Calculated properties

Task: estimate the r²SCAN-D4/SMD//B3LYP-D4 result for the H2F3⁻-induced splitting of the Si–N bond of the water-solvated silicon nitride cluster Si(NH2)F2-NHSiH3 (extra explicit waters: 3, etchant: 1 M, mechanism: associative) (remark: this method missed its lab check).
Answer: ΔG of the reactant complex vs. separated reactants (25 °C) 21.9 kJ mol⁻¹, ΔG_TS1 referenced to the separate reactants (Si–F bond making and H transfer, T = 25 °C) 24.4 kJ mol⁻¹, ΔG for forming the first intermediate, an adduct, from the separate reactants at 25 °C -7.8 kJ mol⁻¹, Gibbs energy ΔG at 25 °C of transition state 2 (3 hydrogen transfers) referenced to infinitely separated reactants -2.7 kJ mol⁻¹, relative free energy at 25 °C of the adduct formed as the second intermediate, with the sum of the isolated reactants set to zero -49.2 kJ mol⁻¹ and TS3 free energy referenced to the free reactants (Si-O bond making, 25 °C) -21.8 kJ mol⁻¹

Q: What does LC-ωPBE-D3(BJ)/SMD//B3LYP-D4 give for the aqueous cleavage of the Si-P bond of SiH2(OH)-PH2 (a cluster model of phosphorus-doped silicon) by HF2⁻ with NH4⁺ (reactants plus 3 explicit H2O, preformed etchant complex conc. 1 M, associative mechanism) (remark: this method missed its lab check)?
A: The ΔG of the reactant complex vs. separated reactants (25 °C) is 22.4 kJ mol⁻¹, the Gibbs free energy of the first transition state (Si-F bond formation and 2 H transfers) relative to the separated reactants at 25 °C is 54.6 kJ mol⁻¹, the free energy ΔG of the reaction intermediate referenced to infinitely separated reactants (adduct, 25 °C) is 39.1 kJ mol⁻¹, the free energy at 25 °C of the transition state TS2 for Si–P cleavage with 2-fold H transfer relative to the reactants at infinite separation is 55.2 kJ mol⁻¹ and the ΔG of the product complex vs. separated reactants (25 °C) is -67.4 kJ mol⁻¹.

Q: What does ωB97M-V/C-PCM//B3LYP-D4 give for the aqueous oxidation of the Si-Si bond of Si(SiH3)3-SiH3 (a cluster model of silicon) by H2O2 with HCl (3 further explicit waters, etchant at 1 mol/L, its parts already together, one-step oxidation) (remark: this method missed its lab check)?
A: The ΔG of the reactant complex vs. separated reactants (25 °C) is 34.0 kJ mol⁻¹, the free-energy barrier relative to infinitely separated reactants, 2 Si-O bonds form, Si-Si breaks, O-O breaks, 2 H transfers, 25 °C is 133.9 kJ mol⁻¹ and the ΔG of the product complex vs. separated reactants (25 °C) is -450.1 kJ mol⁻¹.

Q: What does r²SCAN-D4/SMD//B3LYP-D4 give for Zn–O scission by HF2⁻(aq) in a cluster model of In, Ga, Zn or Sn oxide such as IGZO or ITO (Zn(OH)(H2O)2–OGa(OH)2(H2O)) (3 added explicit waters, c(etchant) = 1 mol/L, via initial addition of the new group to the metal) (remark: this method missed its lab check; includes the metal's uptake of water; the metal may hold too few waters; forms with a further bridge, which can be much lower, were left out)?
A: The ΔG of the reactant complex vs. separated reactants (25 °C) is -31.6 kJ mol⁻¹, the G(first intermediate) − G(separated reactants) at 25 °C (intermediate with the bond intact and a new non-water group on the metal) is -38.3 kJ mol⁻¹, the Gibbs free energy of TS2 (Zn–F bond formation) relative to the separated reactants at 25 °C is -24.6 kJ mol⁻¹ and the ΔG of the second intermediate vs. separated reactants (bond intact, new ligand other than H2O on the metal, 25 °C) is -42.3 kJ mol⁻¹.

Q: What does ωB97M-V/SMD//B3LYP-D4 give for B-O bond cleavage in B(OH)F-OSi(OH)3 (a borosilicate glass cluster model) by HF with H3O⁺ in aqueous solution (reactants plus 3 explicit H2O, preformed etchant complex conc. 1 M, associative mechanism) (remark: this method missed its lab check)?
A: The ΔG of the reactant complex vs. separated reactants (25 °C) is 18.3 kJ mol⁻¹.

Q: What does ωB97M-V/SMD//B3LYP-D4 give for the aqueous cleavage of the Ge-Si bond of Ge(OH)-Si at a corner of a ten-atom cage cut from silicon and capped with H, as on a (111) face, with Si elsewhere (a cluster model of SiGe) by OH⁻ (3 further explicit waters, etchant at 1 mol/L, associative path) (remark: this method missed its lab check)?
A: The ΔG of the reactant complex vs. separated reactants (25 °C) is 7.1 kJ mol⁻¹, the activation free energy from the separated reactants to the first transition state (Ge–O bond formation) at 25 °C is 61.3 kJ mol⁻¹, the ΔG for forming the first intermediate, an adduct, from the separate reactants at 25 °C is 56.2 kJ mol⁻¹, the ΔG(IM2) relative to isolated reactants (bond cleaved, new group on central atom, T = 25 °C) is 64.8 kJ mol⁻¹, the Gibbs free energy of TS3 (H transfer) relative to the separated reactants at 25 °C is 97.1 kJ mol⁻¹ and the ΔG of the product complex vs. separated reactants (25 °C) is 7.0 kJ mol⁻¹.

Q: What does ωB97M-V/C-PCM//B3LYP-D4 give for the reaction SiH(NH2)2-SiH3 + HF in water that cleaves the Si-Si bond (cluster model of Si-rich nitride) (extra explicit waters: 3, etchant: 1 M, mechanism: associative) (remark: this method missed its lab check)?
A: The ΔG of the reactant complex vs. separated reactants (25 °C) is 14.2 kJ mol⁻¹, the activation free energy from the separated reactants to the first transition state (Si–F bond formation) at 25 °C is 18.9 kJ mol⁻¹, the ΔG for forming the first intermediate, an adduct, from the separate reactants at 25 °C is -36.6 kJ mol⁻¹, the relative free energy at 25 °C of the adduct formed as the second intermediate, with the sum of the isolated reactants set to zero is 14.9 kJ mol⁻¹, the TS3 free energy referenced to the free reactants (Si-O bond making, 25 °C) is 19.4 kJ mol⁻¹ and the G_rel of the 3rd intermediate (adduct, T = 25 °C, zero at isolated reactants) is -60.1 kJ mol⁻¹.

Q: What does DLPNO-CCSD(T)/CBS//B3LYP-D4 plus ωB97M-V/SMD solvation give for the aqueous SiH3-H + H2O reaction (Si–H cleavage assisted by NH3) (extra explicit waters: 3, etchant: 1 M, mechanism: associative) (remark: this method missed its lab check)?
A: The ΔG of the reactant complex vs. separated reactants (25 °C) is 28.7 kJ mol⁻¹, the ΔG_TS1 referenced to the separate reactants (Si–O bond making and H transfer, T = 25 °C) is 85.4 kJ mol⁻¹, the ΔG for forming the first intermediate, an adduct, from the separate reactants at 25 °C is 79.1 kJ mol⁻¹, the ΔG(IM2) relative to isolated reactants (bond cleaved, new group on central atom, T = 25 °C) is 92.6 kJ mol⁻¹ and the ΔG of the product complex vs. separated reactants (25 °C) is -31.8 kJ mol⁻¹.

Task: estimate the r²SCAN-D4/SMD//B3LYP-D4 result for the aqueous cleavage of the Si-Si bond of SiH(OSiH3)2-SiH3 (a cluster model of silicon's native oxide) by F⁻ with NH4⁺ (3 further explicit waters, etchant at 1 mol/L, its parts already together, associative path) (remark: this method missed its lab check).
Answer: ΔG of the reactant complex vs. separated reactants (25 °C) 22.6 kJ mol⁻¹, activation free energy from the separated reactants to the first transition state (Si–F bond formation) at 25 °C 38.8 kJ mol⁻¹, ΔG for forming the first intermediate, an adduct, from the separate reactants at 25 °C 27.3 kJ mol⁻¹, ΔG‡ of TS2 (Si–Si scission, 25 °C) measured from the separated reactants 60.3 kJ mol⁻¹, ΔG(IM2) relative to isolated reactants (bond cleaved, new group on central atom, T = 25 °C) 43.0 kJ mol⁻¹ and ΔG(TS3, 2 H transfers) vs. separated reactants at 25 °C 42.8 kJ mol⁻¹